First-principles data

compound & system & method & remark & closest bonding distance of adsorbate O to surface Hf [Å] & closest bonding distance of adsorbate Ru to surface O [Å] & shortest H···O hydrogen-bond distance (surface O-H donor) [Å] & largest change in Ru–O bond distance upon adsorption [Å] & largest change in C–O bond distance upon adsorption [Å] & largest C-C bond length change, adsorbed minus free molecule [Å] \\
\hline
Ru(acac)3 adsorbed on amorphous HfO2 with 6.7 OH per nm² & adsorbed without dissociation, 0.42/nm² & r2SCAN+rVV10 & partly dissociated, with a bond stretched by over 18%; one small patch, and a learned potential made the glass & 2.40 & 2.09 & 1.64 & 2.101 & 0.063 & 0.046 \\